compound & symmetry & system & experiment & functional & remark & result \\
\hline
Cd2SeS & Pmn21 & (100) surface, 8.6 Å film & - & GGA-PBE & - & electron affinity 4.36 eV \\
NbMoN2 & P3m1 & - & - & PET-OMat-S (machine-learned potential) & - & bulk modulus 328 GPa \\
tantalum molybdenum nitride TaMoN & P4/nmm & - & - & MACE-MPA-0 (machine-learned potential) & - & formation energy -0.82 eV per atom \\
NiSi2 & Fm-3m & (111) surface, 9.4 Å film & NiSi2 (Fm-3m): work function = 5.03 eV & GGA-PBE & - & work function 4.51 eV \\
barium aluminum niobium oxide Ba$_2$AlNbO$_6$ & P4/mmm & neutral V$_\text{O}$ center (next to 1 Al and 1 Nb), 30-atom cell, chemical potentials of the pure elements & - & AM05 & doubtful: it includes the strain energy of another functional's geometry & formation energy 5.49 eV \\
SrMgScCd & - & (110) film, about 8 Å thick, with Ca for the outermost Sr & - & GGA-PBEsol & - & density of states within about 0.2 eV of the Fermi level 1.197 states/eV per atom \\
Sb$_2$SeTe$_2$ & R3m & isolated sheet, 3 monolayers & - & PBE+D3(BJ) & doubtful & electron affinity 4.05 eV \\
ordered Ba$_{0.5}$Sr$_{0.5}$F$_2$(100) & P4/nmm & 4.2 Å thick film & - & GGA-PBE & - & electron affinity 1.04 eV \\
ZrGeSi4N8 & F-43m & - & - & GGA-PBEsol & - & static dielectric constant 15.1 \\
ZnCd$_2$S$_2$Se(010) & Imm2 & 6.1 Å thick film & - & GGA-PBEsol & - & surface energy 0.48 J/m² \\
sodium platinum carbide Na$_2$PtC$_2$ & P$\bar{3}$m1 & (11$\bar{2}$0) surface, 9.1 Å thick film & - & r²SCAN & - & mean distance to the nearest neighbour 1.900 Å; distance between the film's outermost nuclei 6.516 Å; shortest distance between two atoms 1.268 Å \\
ZnMgGeSiO$_6$ & R3 & - & - & WC & - & electron effective mass 0.32 electron masses \\
Al2SeS & R3m & sheet, 1 layer & - & GGA-PBEsol & - & calculated band gap 1.97 eV \\
GeSi$_2$C$_2$Sn & P3m1 & neutral Si$_\text{Ge}$ center (site 2 of 2), 36-atom cell, chemical potentials of the pure elements & - & LDA & doubtful: it includes the strain energy of another functional's geometry & formation energy -0.23 eV \\
Ti$_4$NbRu$_5$ intermetallic & P4/m & (101) surface, 5.6 Å thick film & - & LDA & - & work function 3.65 eV \\
Al2PAs & Cm & (010) surface, 7.9 Å film & - & GGA-PBE & - & mean distance to the nearest neighbour 2.382 Å; distance between the film's outermost nuclei 6.553 Å; shortest distance between two atoms 2.341 Å \\